Relaxed structures from a DFT study of cleavage through a sheet of F on Si sites in the (111) plane of CoSi2 (Fm-3m); fluorite-type structure, 2.05 F per nm² or 1 per 4 primitive cells of the plane, neutral cell, cut between atomic planes 1.53 Å apart, with Si outermost on both sides

They can include metastable forms, forms that only their symmetry keeps from distorting, and reference structures, such as a clean host or a free molecule. Many lattices were held, and may come from another functional. Learned potentials proposed many of the starting structures, and made any amorphous part.

A slab (16 Co, 1 F and 31 Si atoms), relaxed in r2SCAN with the first 16 atoms held:
48
Lattice="7.5133 0 0 3.7567 6.5068 0 0 0 23.2" pbc="T T F"
Co 3.757 2.168 10.084
Co 7.514 2.168 10.084
Co 5.636 5.421 10.084
Co 9.392 5.421 10.084
Si 1.879 3.252 10.851
Si 5.636 3.252 10.851
Si 3.757 6.506 10.851
Si 7.514 6.506 10.851
Si 3.757 2.168 12.385
Si 7.514 2.168 12.385
Si 5.636 5.421 12.385
Si 9.392 5.421 12.385
Co 1.879 3.252 13.151
Co 5.636 3.252 13.151
Co 3.757 6.506 13.151
Co 7.514 6.506 13.151
Si 0.004 0.001 6.392
Si 3.759 0.005 6.383
Si 1.885 3.251 6.383
Si 5.634 3.251 6.384
Co 1.882 1.085 7.034
Co 5.64 1.084 7.032
Co 3.76 4.341 7.032
Co 7.518 4.339 7.029
Si 3.762 2.171 7.793
Si 7.516 2.172 7.787
Si 5.64 5.421 7.787
Si 9.394 5.422 7.782
Si 1.881 1.085 9.328
Si 5.632 1.087 9.326
Si 3.758 4.332 9.326
Si 7.512 4.336 9.322
Si 1.878 1.083 13.892
Si 5.632 1.077 13.928
Si 3.75 4.337 13.928
Si 7.531 4.347 13.921
Si 9.37 3.235 15.423
Si 5.688 3.283 15.37
Si 7.487 6.496 15.423
Si 11.226 6.48 15.479
Co 1.837 1.059 16.158
Co 5.578 1.12 16.24
Co 3.761 4.269 16.24
Co 7.491 4.324 16.238
Si 7.524 2.159 16.806
Si 5.632 5.435 16.806
Si 9.39 5.42 16.815
F 4.348 2.509 17.172

A slab (16 Co, 1 F and 31 Si atoms), relaxed in r2SCAN with the first 16 atoms held:
48
Lattice="7.5133 0 0 3.7567 6.5068 0 0 0 23.2" pbc="T T F"
Co 3.756 2.169 10.084
Co 7.513 2.169 10.084
Co 5.635 5.422 10.084
Co 9.391 5.422 10.084
Si 0 0 10.851
Si 3.756 0 10.851
Si 1.878 3.253 10.851
Si 5.635 3.253 10.851
Si 3.756 2.169 12.385
Si 7.513 2.169 12.385
Si 5.635 5.422 12.385
Si 9.391 5.422 12.385
Co 0 0 13.151
Co 3.756 0 13.151
Co 1.878 3.253 13.151
Co 5.635 3.253 13.151
Si 3.759 0.002 6.383
Si 1.886 3.249 6.384
Si 5.634 3.249 6.383
Si 3.76 6.504 6.391
Co 1.881 1.081 7.033
Co 5.64 1.081 7.03
Co 3.761 4.337 7.033
Co 7.518 4.335 7.029
Si 3.761 2.166 7.793
Si 7.517 2.168 7.785
Si 5.641 5.418 7.786
Si 9.394 5.419 7.785
Si 1.882 1.086 9.328
Si 5.631 1.086 9.326
Si 3.757 4.333 9.328
Si 7.512 4.338 9.323
Si 1.876 1.088 13.921
Si 5.634 1.084 13.93
Si 3.752 4.337 13.921
Si 7.517 4.335 13.925
Si 5.654 3.297 15.388
Si 9.359 3.272 15.408
Si 7.484 6.468 15.388
Si 7.483 0.017 15.491
Co 1.882 1.104 16.219
Co 5.538 1.14 16.246
Co 3.742 4.324 16.219
Co 7.495 4.348 16.251
Si 7.497 2.172 16.827
Si 5.613 5.434 16.832
Si 9.38 5.434 16.827
F 3.95 2.057 17.147

A periodic cell of the crystal with a sheet of the guest (16 Co, 1 F and 31 Si atoms), relaxed in r2SCAN with its height free:
48
Lattice="7.5133 0 0 3.7567 6.5068 0 -3.7567 -2.1689 12.2631" pbc="T T T"
Si 0 -0.001 0.783
Si 3.758 0.062 0.816
Si 1.929 3.223 0.809
Si 5.58 3.219 0.816
Co 7.513 4.337 1.469
Co 1.869 1.077 1.56
Co 5.645 1.077 1.561
Co 3.757 4.347 1.56
Si 3.755 2.168 2.308
Si 7.514 2.184 2.281
Si 5.649 5.413 2.281
Si 9.378 5.412 2.281
Si 7.514 4.336 3.776
Si 1.877 1.082 3.856
Si 5.636 1.082 3.857
Si 3.757 4.338 3.856
Co 3.756 2.168 4.594
Co 7.513 2.176 4.581
Co 5.642 5.417 4.581
Co 9.385 5.417 4.581
Si 3.756 0 5.337
Si 1.879 3.251 5.337
Si 5.633 3.251 5.337
Si 0 -0.002 5.365
Si -1.869 -1.081 6.887
Si 1.87 -1.081 6.886
Si 0 2.157 6.887
Si 3.757 2.167 6.889
Co 3.756 -0.004 7.632
Co 1.877 3.253 7.632
Co 5.637 3.253 7.632
Co 0.001 -0.002 7.695
Si 1.886 1.087 8.438
Si 5.628 1.087 8.437
Si 3.757 4.328 8.438
Si 7.513 4.337 8.419
Si 3.76 -0.051 9.912
Si 1.832 3.279 9.907
Si 5.68 3.274 9.912
Si 0.005 -0.004 10.009
Co 5.63 1.086 10.747
Co 7.515 4.336 10.745
Co 1.892 1.09 10.751
Co 3.758 4.321 10.751
Si -1.877 -1.087 11.51
Si 1.88 -1.087 11.51
Si 0.001 2.167 11.51
F 3.724 2.186 11.496
